Calculations on bcc elemental lead with PBEsol yield a ρ of 11.55 g cm⁻³, an average nearest-neighbour interatomic distance of 3.383 Å, a unit-cell edge length a of 3.906 Å and a minimum nearest-neighbour distance for Pb of 3.383 Å. Experimentally, Pb (fc cubic, Fm-3m) has a density of 11.3 g/cm³ (293 K).

With PBEsol, we obtain for the nickel scandium sulfide Ni$_3$Sc$_2$S$_2$ [R$\bar{3}$m, no. 166] a ρ of 5.392 g cm⁻³, an average nearest-neighbour interatomic distance of 2.297 Å, a unit-cell edge length a of 5.143 Å, a cell parameter along the c axis of 13.32 Å and a first-shell ⟨d⟩ at the Sc site of 2.655 Å.